Computed values

Vacancy-trapped chlorine in platinum in Fm3̄m, No. 225 (equilibrated vacancies, P_HCl = P_H₂ = 1 bar, provided no compound phase forms) was studied in PBEsol on rescaled r2SCAN geometries (remark: not checked against measurements; run without spin, though r2SCAN would give the crystal moments), where its log10 of the solubility in Cl atoms per host atom (100 °C) equals -51.4, its log10 of the solubility in Cl atoms per host atom (400 °C) equals -30.2 and its log10 of the solubility in Cl atoms per host atom (800 °C) equals -20.2. A Cl interstitial defect in tantalum(III) nitride in P6̄2m, No. 189 (Cl on the N site with the host atom pushed off it, p(HCl) = p(H₂) = 1 bar, assuming no compound formation) was studied in r2SCAN+rVV10 on rescaled r2SCAN geometries (remark: not checked against measurements; the small cell strains the interstitial, raising its energy), where its log10 of the solubility in Cl atoms per host atom (100 °C) equals -106.3, its log10 of the solubility in Cl atoms per host atom (400 °C) equals -61.3 and its log10 of the solubility in Cl atoms per host atom (800 °C) equals -40.3. Cl trapped at a vacancy in Pd in Fm-3m (vacancies in equilibrium, under 1 bar of Cl2, if no compound forms) was studied in RPBE on rescaled r2SCAN geometries (remark: not checked against measurements; run without spin, though r2SCAN would give the crystal moments), where its log10 of the solubility in Cl atoms per host atom (100 °C) equals -24.4, its log10 of the solubility in Cl atoms per host atom (400 °C) equals -14.7 and its log10 of the solubility in Cl atoms per host atom (800 °C) equals -10.2. Within RPBE on rescaled r2SCAN geometries, a Cl interstitial defect in titanium trialuminide in I4/mmm, No. 139 (p(Cl₂) = 1 bar, compound formation neglected) (remark: not checked against measurements) is found to have a log10 of the solubility in Cl atoms per host atom (100 °C) of -56.5, a log10 of the solubility in Cl atoms per host atom (400 °C) of -33.5 and a log10 of the solubility in Cl atoms per host atom (800 °C) of -22.8. Within r2SCAN+rVV10 on rescaled r2SCAN geometries, interstitial Cl in Cu in Fm-3m (under 1 bar each of HCl and H2, if no compound forms) (remark: not checked against measurements; the small cell strains the interstitial, raising its energy) is found to have a log10 of the solubility in Cl atoms per host atom (100 °C) of -73.9, a log10 of the solubility in Cl atoms per host atom (400 °C) of -43.2 and a log10 of the solubility in Cl atoms per host atom (800 °C) of -28.9. Within r2SCAN+rVV10 on rescaled r2SCAN geometries, a Cl interstitial defect in OsAl in Pm3̄m, No. 221 (p(Cl₂) = 1 bar, compound formation neglected) (remark: not checked against measurements) is found to have a log10 of the solubility in Cl atoms per host atom (100 °C) of -83.9, a log10 of the solubility in Cl atoms per host atom (400 °C) of -48.7 and a log10 of the solubility in Cl atoms per host atom (800 °C) of -32.3. A Cl interstitial defect in tantalum(IV) carbide in Fm3̄m, No. 225 (Cl on the C site with the host atom pushed off it, p(HCl) = p(H₂) = 1 bar, assuming no compound formation) was studied in r2SCAN+rVV10 on rescaled r2SCAN geometries (remark: not checked against measurements; the small cell strains the interstitial, raising its energy), where its log10 of the solubility in Cl atoms per host atom (100 °C) equals -125.9, its log10 of the solubility in Cl atoms per host atom (400 °C) equals -71.8 and its log10 of the solubility in Cl atoms per host atom (800 °C) equals -46.6. Within r2SCAN+rVV10 on rescaled r2SCAN geometries, a Cl interstitial defect in ScAl in Pm3̄m, No. 221 (p(Cl₂) = 1 bar, compound formation neglected) (remark: not checked against measurements) is found to have a log10 of the solubility in Cl atoms per host atom (100 °C) of -14.3, a log10 of the solubility in Cl atoms per host atom (400 °C) of -10.0 and a log10 of the solubility in Cl atoms per host atom (800 °C) of -7.9. Within r2SCAN meta-GGA, Cl trapped at a vacancy in Rh in Fm-3m (vacancies in equilibrium, under 1 bar each of HCl and H2, if no compound forms) (remark: not checked against measurements) is found to have a log10 of the solubility in Cl atoms per host atom (100 °C) of -53.2, a log10 of the solubility in Cl atoms per host atom (400 °C) of -31.0 and a log10 of the solubility in Cl atoms per host atom (800 °C) of -20.6. A Cl interstitial defect in Ru₂Al₃ in I4/mmm, No. 139 (p(HCl) = p(H₂) = 1 bar, assuming no compound formation) was studied in r2SCAN+rVV10 on rescaled r2SCAN geometries (remark: not checked against measurements), where its log10 of the solubility in Cl atoms per host atom (100 °C) equals -74.2, its log10 of the solubility in Cl atoms per host atom (400 °C) equals -43.7 and its log10 of the solubility in Cl atoms per host atom (800 °C) equals -29.5. A Cl interstitial defect in nickel monosilicide in Pnma, No. 62 (Cl on the Si site with the host atom pushed off it, p(HCl) = p(H₂) = 1 bar, assuming no compound formation) was studied in r2SCAN+rVV10 on rescaled r2SCAN geometries (remark: not checked against measurements; the small cell strains the interstitial, raising its energy), where its log10 of the solubility in Cl atoms per host atom (100 °C) equals -79.8, its log10 of the solubility in Cl atoms per host atom (400 °C) equals -46.4 and its log10 of the solubility in Cl atoms per host atom (800 °C) equals -30.8. Within PBEsol on rescaled r2SCAN geometries, vacancy-trapped chlorine in wolfram in Im3̄m, No. 229 (equilibrated vacancies, P_HCl = P_H₂ = 1 bar, provided no compound phase forms) (remark: not checked against measurements) is found to have a log10 of the solubility in Cl atoms per host atom (100 °C) of -68.3, a log10 of the solubility in Cl atoms per host atom (400 °C) of -39.6 and a log10 of the solubility in Cl atoms per host atom (800 °C) of -26.2. Within r2SCAN meta-GGA, a Cl interstitial defect in titanium(III) nitride in Fm3̄m, No. 225 (Cl kicks out one N and occupies its site, Cl₂ partial pressure of 1 bar, neglecting compound formation) (remark: not checked against measurements; the small cell strains the interstitial, raising its energy) is found to have a log10 of the solubility in Cl atoms per host atom (100 °C) of -118.7, a log10 of the solubility in Cl atoms per host atom (400 °C) of -67.6 and a log10 of the solubility in Cl atoms per host atom (800 °C) of -43.8. Within r2SCAN meta-GGA, a Cl interstitial defect in elemental tantalum in Im3̄m, No. 229 (p(HCl) = p(H₂) = 1 bar, assuming no compound formation) (remark: not checked against measurements) is found to have a log10 of the solubility in Cl atoms per host atom (100 °C) of -38.0, a log10 of the solubility in Cl atoms per host atom (400 °C) of -23.3 and a log10 of the solubility in Cl atoms per host atom (800 °C) of -16.4. Interstitial Cl in Ta2N in P-31m (Cl takes a site of N and pushes that atom out, under 1 bar each of HCl and H2, if no compound forms) was studied in PBEsol on rescaled r2SCAN geometries (remark: not checked against measurements; the lowest interstitial has a host atom off its site, which may take a high barrier to reach), where its log10 of the solubility in Cl atoms per host atom (100 °C) equals -85.0, its log10 of the solubility in Cl atoms per host atom (400 °C) equals -49.7 and its log10 of the solubility in Cl atoms per host atom (800 °C) equals -33.2. Within r2SCAN on rescaled RPBE geometries, a Cl interstitial defect in nickel in Fm3̄m, No. 225 (ferromagnetic, HCl and H₂ partial pressures of 1 bar each, assuming no compound formation) (remark: not checked against measurements; this functional tends to overestimate metals' moments) is found to have a log10 of the solubility in Cl atoms per host atom (100 °C) of -87.1, a log10 of the solubility in Cl atoms per host atom (400 °C) of -50.7 and a log10 of the solubility in Cl atoms per host atom (800 °C) of -33.7. A Cl interstitial defect in copper dialuminide in I4/mcm, No. 140 (p(HCl) = p(H₂) = 1 bar, assuming no compound formation) was studied in r2SCAN+rVV10 on rescaled r2SCAN geometries (remark: not checked against measurements), where its log10 of the solubility in Cl atoms per host atom (100 °C) equals -33.3, its log10 of the solubility in Cl atoms per host atom (400 °C) equals -20.8 and its log10 of the solubility in Cl atoms per host atom (800 °C) equals -15.0. Within r2SCAN meta-GGA, interstitial Cl in PtAl2 in Fm-3m (under 1 bar of Cl2, if no compound forms) (remark: not checked against measurements; a lower, broken-up form of the interstitial isn't counted) is found to have a log10 of the solubility in Cl atoms per host atom (100 °C) of -35.1, a log10 of the solubility in Cl atoms per host atom (400 °C) of -20.6 and a log10 of the solubility in Cl atoms per host atom (800 °C) of -13.8. Within r2SCAN+rVV10 on rescaled r2SCAN geometries, a Cl interstitial defect in scandium trialuminide in Pm3̄m, No. 221 (p(HCl) = p(H₂) = 1 bar, assuming no compound formation) (remark: not checked against measurements) is found to have a log10 of the solubility in Cl atoms per host atom (100 °C) of -60.5, a log10 of the solubility in Cl atoms per host atom (400 °C) of -35.2 and a log10 of the solubility in Cl atoms per host atom (800 °C) of -23.5. Within PBEsol on rescaled r2SCAN geometries, interstitial Cl in Mo3Al in Pm-3n (under 1 bar of Cl2, if no compound forms) (remark: not checked against measurements) is found to have a log10 of the solubility in Cl atoms per host atom (100 °C) of -86.4, a log10 of the solubility in Cl atoms per host atom (400 °C) of -50.1 and a log10 of the solubility in Cl atoms per host atom (800 °C) of -33.2.